With DFT (r2SCAN), we obtain for Al₈Pt [I4/mmm] an average Bader volume of Pt of 30.9 Å^3 and an average Bader volume of Al of 13.6 Å^3.
With r²SCAN+rVV10, we obtain for TaCs₆P₄ [P6₃mc] an average Bader volume of Cs of 40.0 Å^3, an average Bader volume of Ta of 16.7 Å^3 and an average Bader volume of P of 41.1 Å^3.
With r²SCAN+rVV10, we obtain for HgPbTl₂O₂ [P2₁/m] an average Bader volume of Tl of 28.5 Å^3, an average Bader volume of Pb of 23.3 Å^3, an average Bader volume of Hg of 34.3 Å^3 and an average Bader volume of O of 14.0 Å^3.
With r²SCAN+U, we obtain for NiHoO₃ perovskite [Pnma] an average Bader volume of Ho of 12.2 Å^3, an average Bader volume of Ni of 7.3 Å^3 and an average Bader volume of O of 10.9 Å^3.
With DFT (r2SCAN), we obtain for Sc2Co2In [Cmmm] an average Bader volume of Sc of 11.5 Å^3, an average Bader volume of Co of 18.1 Å^3 and an average Bader volume of In of 29.0 Å^3.
Calculations on Al₃Au₆Y₂ [R3̄c] with DFT (r2SCAN) yield an average Bader volume of Y of 15.9 Å^3, an average Bader volume of Au of 26.0 Å^3 and an average Bader volume of Al of 7.7 Å^3.
With r²SCAN+rVV10, we obtain for C₁₄H₁₂InN₅O₈ [Aea2] an average Bader volume of In of 12.0 Å^3, an average Bader volume of C of 8.6 Å^3, an average Bader volume of O of 16.9 Å^3, an average Bader volume of N of 12.0 Å^3 and an average Bader volume of H of 5.6 Å^3.
Calculations on C₂₂H₃₂MnN₁₂O₁₀ [P1̄] with r²SCAN+rVV10 yield an average Bader volume of Mn of 10.0 Å^3, an average Bader volume of C of 8.5 Å^3, an average Bader volume of O of 17.1 Å^3, an average Bader volume of N of 13.1 Å^3 and an average Bader volume of H of 4.4 Å^3.
Calculations on SnNb₂C MAX phase [P6₃/mmc] with DFT (r2SCAN) yield an average Bader volume of Nb of 13.9 Å^3, an average Bader volume of Sn of 24.3 Å^3 and an average Bader volume of C of 11.6 Å^3.
Calculations on InNi₂BiO₆ [R3] with r²SCAN+U yield an average Bader volume of Bi of 13.2 Å^3, an average Bader volume of Ni of 8.9 Å^3, an average Bader volume of In of 11.9 Å^3 and an average Bader volume of O of 12.2 Å^3.
With DFT (r2SCAN), we obtain for Gd5Si3 [P63/mcm] an average Bader volume of Gd of 21.1 Å^3 and an average Bader volume of Si of 33.0 Å^3.
With DFT (r2SCAN), we obtain for IrTi₃O [I4/mcm] an average Bader volume of Ti of 9.8 Å^3, an average Bader volume of Ir of 28.2 Å^3 and an average Bader volume of O of 9.4 Å^3.
With r²SCAN+U, we obtain for LiFe(AsO4)(OH) [P-1] an average Bader volume of Li of 3.2 Å^3, an average Bader volume of Fe of 7.6 Å^3, an average Bader volume of H of 2.0 Å^3, an average Bader volume of As of 7.5 Å^3 and an average Bader volume of O of 14.7 Å^3.
Calculations on TaAg₂RbTe₄ [Ama2] with r²SCAN+rVV10 yield an average Bader volume of Rb of 32.2 Å^3, an average Bader volume of Ag of 23.5 Å^3, an average Bader volume of Ta of 17.6 Å^3 and an average Bader volume of Te of 44.9 Å^3.
Calculations on SnIn₆Ag [P1̄] with DFT (r2SCAN) yield an average Bader volume of Ag of 22.9 Å^3, an average Bader volume of In of 27.7 Å^3 and an average Bader volume of Sn of 29.9 Å^3.
With r²SCAN+U+rVV10, we obtain for CaMnSnBr6 [P-31c] an average Bader volume of Ca of 13.6 Å^3, an average Bader volume of Mn of 12.3 Å^3, an average Bader volume of Sn of 23.8 Å^3 and an average Bader volume of Br of 37.8 Å^3.